Calculated properties

Compound	Space group	System	Theory	Remark	Result
CaCdZnO₃	P2₁/m	-	PET-OMAD-S (machine-learned potential)	-	lowest optical phonon frequency at Γ (imaginary shown as negative) 89.78 cm^-1; average κ_L at room temperature 2.309 W/m·K; average κ_L at room temperature (isotopically pure) 2.317 W/m·K
PdAuZn	Cm	biaxially strained by -2.25% in the (001) plane, cell otherwise fixed	PET-OMat-S (machine-learned potential)	-	lowest optical phonon frequency at Γ (imaginary shown as negative) 74.65 cm^-1
VFe₃Se₄	P4̄3m	-	PET-OMat-S (machine-learned potential)	-	lowest optical phonon frequency at Γ (imaginary shown as negative) 44.48 cm^-1
Pb₂AlNbO₆	Fm3̄m	-	r2SCAN meta-GGA	-	lowest optical phonon frequency at Γ (imaginary shown as negative) 24.28 cm^-1
C2HgN2S2	P21/c	-	rVV10	-	lowest optical phonon frequency at Γ (imaginary shown as negative) 20.06 cm^-1
LaCuZnGa2	I-4m2	-	PET-OMat-S (machine-learned potential)	-	lowest optical phonon frequency at Γ (imaginary shown as negative) 50.73 cm^-1
YP5	P21/m	-	SG4	-	lowest optical phonon frequency at Γ (imaginary shown as negative) 105.1 cm^-1
Ru₇Ir	Cmm2	-	PET-MAD-S 1.6 (machine-learned potential)	-	lowest optical phonon frequency at Γ (imaginary shown as negative) 101.0 cm^-1
TiNbAl	P6₃/mmc	-	PET-MAD-S 1.6 (machine-learned potential)	-	lowest optical phonon frequency at Γ (imaginary shown as negative) 105.1 cm^-1
GaAl₃P₃Sb	Cm	-1% strain applied along the [010] axis	DFT (PBEsol)	-	lowest optical phonon frequency at Γ (imaginary shown as negative) 53.32 cm^-1
ScRhZn₄	F4̄3m	-	BLYP	-	lowest optical phonon frequency at Γ (imaginary shown as negative) 93.22 cm^-1
SrZn₂GaSn	Imm2	-	r2SCAN meta-GGA	-	lowest optical phonon frequency at Γ (imaginary shown as negative) 57.44 cm^-1
WZnAl2	I-4m2	at 15 GPa	r2SCAN meta-GGA	-	lowest optical phonon frequency at Γ (imaginary shown as negative) 157.7 cm^-1
BaYCuSe₃	Cmcm	(001) plane strained biaxially by -2%	r2SCAN meta-GGA	-	lowest optical phonon frequency at Γ (imaginary shown as negative) 50.93 cm^-1; mean electronic dielectric constant ε_∞ 6.833; polarization-averaged long-wavelength refractive index 2.614
InGaBP₃	P3m1	-	DFT (PBEsol)	-	lowest optical phonon frequency at Γ (imaginary shown as negative) 55.10 cm^-1
Ba₂TlTaO₆	Fm3̄m	+1.6% strain applied along the [001] axis	PET-OMat-S (machine-learned potential)	-	lowest optical phonon frequency at Γ (imaginary shown as negative) -100.0 cm^-1
Mo₂GaC	R3m	-	PET-OMAD-S (machine-learned potential)	-	lowest optical phonon frequency at Γ (imaginary shown as negative) 120.4 cm^-1
BaSrCaFeO5	Imm2	at 2 GPa	DFT (PBEsol)	-	lowest optical phonon frequency at Γ (imaginary shown as negative) 87.21 cm^-1
Hf₂SiPTe₂	P4̄m2	-	rVV10	-	lowest optical phonon frequency at Γ (imaginary shown as negative) 56.45 cm^-1
TaV₃Ge₂C₂	P3m1	-	MACE-MPA-0 (machine-learned potential)	-	lowest optical phonon frequency at Γ (imaginary shown as negative) 78.25 cm^-1
B4N2AsP	Pm	at 4.5 GPa	r2SCAN meta-GGA	-	lowest optical phonon frequency at Γ (imaginary shown as negative) 173.4 cm^-1
LiRbKAs	F4̄3m	-	AM05	-	lowest optical phonon frequency at Γ (imaginary shown as negative) -83.34 cm^-1
LaCo₂Ga	R3̄m	-	MACE-MPA-0 (machine-learned potential)	doubtful: it relaxed to a cell whose proportions differ from the given one's by over 8%	lowest optical phonon frequency at Γ (imaginary shown as negative) 64.11 cm^-1
InSn	P4/mmm	uniaxially strained by +2% along [100], zero transverse strain	optPBE-vdW	-	lowest optical phonon frequency at Γ (imaginary shown as negative) 21.46 cm^-1
MgSc2HfO6	R3	-	r2SCAN meta-GGA	-	lowest optical phonon frequency at Γ (imaginary shown as negative) 176.0 cm^-1
BaLa₂Se₃	P3̄m1	-	DFT (PBEsol)	-	lowest optical phonon frequency at Γ (imaginary shown as negative) 75.79 cm^-1; 300 K lattice-scattering resistivity in the basal plane 28.41 μΩ cm; c-axis resistivity due to electron-phonon scattering at room temperature 40.06 μΩ cm; dimensionless electron–phonon coupling λ_el-ph 0.275; average distance an electron travels between collisions at room temperature 8.420 nm
Sn₆Si₃Ge	R3m	+1% strain applied along the [112̄0] axis	DFT (PBEsol)	-	lowest optical phonon frequency at Γ (imaginary shown as negative) 29.31 cm^-1
SrCaCdAsSb	Cmc2₁	uniaxially strained by +2% along [100], zero transverse strain	HSE06 hybrid DFT	-	lowest optical phonon frequency at Γ (imaginary shown as negative) 50.41 cm^-1
Sn2GeSSe5	P3m1	-	DFT-LDA	-	lowest optical phonon frequency at Γ (imaginary shown as negative) 20.53 cm^-1
Mg3Sc4Ti	P4/mmm	-	PET-OMat-S (machine-learned potential)	-	lowest optical phonon frequency at Γ (imaginary shown as negative) 70.54 cm^-1
ScAgGa	P6̄m2	-0.75% strain applied along the [11̄00] axis	HSE06 hybrid DFT	-	lowest optical phonon frequency at Γ (imaginary shown as negative) 93.10 cm^-1
HfTiCoNi	Amm2	-	HSE06 hybrid DFT	-	lowest optical phonon frequency at Γ (imaginary shown as negative) 94.81 cm^-1